Computed values

MgAl₈V₃O₁₆ (P1), neutral missing vanadium atom / r2SCAN+U / total magnetic moment change ΔM upon vacancy formation 1 Bohr magnetons
Rb₂CuVTe₄ (Fddd) / DD-r2SCANH with spin-orbit coupling / energy by which the lowest direct gap exceeds the band gap with the DD-r2SCANH functional 0.16 eV
Ga3AsS3 (Cc) / r2SCAN+rVV10 / mean atomic volume 22.1 Å³/atom
Os₄GeSi₅(010) surface (P2₁2₁2) / r²SCAN (remark: may be polar) / surface energy 2.29 J m⁻²
WSi₂(010) surface (C2/m) / PBEsol / surface energy 2.32 J m⁻²
Ni₂Cu₄₉Ge₆(001) surface (Cm) / RPBE (remark: relaxed again to a volume 9% larger than its try's) / H adsorption energy (RPBE) -0.37 eV / adsorption energy of OH calculated with the RPBE functional -0.10 eV / ΔE(*H) − ΔE(*OH) (GGA-RPBE) -0.26 eV
SnO₂ (Pbcn) / evGW0 from r2SCAN / evGW0 direct band gap 3.69 eV [measured: SnO2 (P42/mnm): band gap 3.7 eV (n-type)]
Ta₂O₅ (Pnma) / r²SCAN / enthalpy of formation -3.08 eV per atom [measured: Ta2O5 (β): formation enthalpy -489 kcal/mol (powder, 298.15 K, combustion bomb calorimetry)]
MgGaAlON₂ (Cmc2₁) / a search for surface states (r2SCAN) / calculated surface E_g with a semi-local functional 2.06 eV
ScHfCuAl₃ (P3̄m1) / r2SCAN, from the Fermi surface / ⟨ħω_p⟩ 2.56 eV
Co₃Pt₇Ga₂ (P3̄m1) / r²SCAN / total magnetic moment per atom 0.00 μB/atom
LiMg₃IrPtGa₂ (P3̄m1) / r2SCAN+rVV10 / mean atomic volume 16.8 Å³/atom
KBaLaSiO₅ (Ima2) / HSE06 / calculated E_g (direct) 5.17 eV
Ba₃SnO(101) surface (Imma) / r2SCAN+rVV10 / surface energy 0.77 J m⁻²
GdYFe₂O₆ (Pmc2₁) / HSE06 (remark: the magnetic order is undecided) / maximum local magnetic moment 6.86 Bohr magnetons / magnetisation μ_0M 0.00 T / energetic preference for ferromagnetism over the lowest-lying alternative ordering -132 meV per magnetic atom
CrICl (Pmmn), (021) surface / r2SCAN+rVV10 / surface energy 0.16 J m⁻²
KPrSe₂ (R3̄m) / HSE06 (remark: 4f levels left out) / calculated bandgap 2.64 eV
Cu₃O₄(100) surface (C2/m) / r2SCAN+U+rVV10 / WF 6.86 eV
VSbO5 (P212121), (211) surface / r²SCAN (remark: may be polar) / surface energy 1.00 J m⁻²
ZrWMoO8 (P21) / HSE06 / calculated bandgap 2.75 eV
VIO₅ (P2₁) / r2SCAN+D4 / mean atomic volume 13.4 Å³/atom
Ba2In2O5 (Ama2) / r2SCAN+U / shear modulus of elasticity 43 GPa / Young's modulus E 114 GPa
KBa₃SiS₃ (Pban) / r²SCAN / shear modulus of elasticity 19 GPa / Young's modulus E 47 GPa
UVO₃(AsO₄)(SeO₄) (P1̄), atoms: as cut / G₀W₀@r2SCAN / calculated electronic energy gap E_g in the G0W0 approximation 3.66 eV